Computed values

At the HSE06 level, ZnSO4·4H2O (P21/c) shows a theoretical energy gap of 6.92 eV.

According to r2SCAN+rVV10, C₁₆H₁₅NO₅ (P2₁) has a theoretical energy gap of 3.40 eV.

According to HSE06, LiCe3Pa3S8 (R-3m) has a theoretical energy gap of 0.00 eV.

According to GW (G0W0 from r2SCAN), rutile cobalt(II) fluoride has a theoretical energy gap of 5.45 eV.

According to HSE06, K₆SbO₅Br (F4̄3m) has a theoretical energy gap of 2.53 eV.

At the HSE06 level, Ba₂Mn₂As₂O (C2/m) shows a theoretical energy gap of 1.62 eV.

At the r2SCAN+U level, CsIn₂PuBr₆ (P1) shows a theoretical energy gap of 1.63 eV.

According to HSE06, ZrRh4Zn2Sn (P4/mmm) has a theoretical energy gap of 0.00 eV.

According to HSE06, CsMgGaF₆ (Imma) has a theoretical energy gap of 8.18 eV.

According to r2SCAN+U+rVV10, Li₄VI₆F (Cm) has a theoretical energy gap of 1.04 eV.

At the HSE06 level, La₅Si₃P (P6₃/mcm) shows a theoretical energy gap of 0.00 eV.

At the HSE06 level, C₆H₅ClN₂O (P2₁/c) shows a theoretical energy gap of 4.86 eV.

According to HSE06, TmPaS4 (P2/m) (remark: 4f levels left out) has a theoretical energy gap of 2.41 eV.

According to HSE06, C₁₂H₁₀N₂O₇S₂Zn₂ (P1̄) has a theoretical energy gap of 3.33 eV.

According to HSE06, Rb₃Mg₂NpSe₆ (C2/m) has a theoretical energy gap of 1.28 eV.

At the HSE06 level, Cs₂CeUSe₆ (Fm3̄m) shows a theoretical energy gap of 0.80 eV.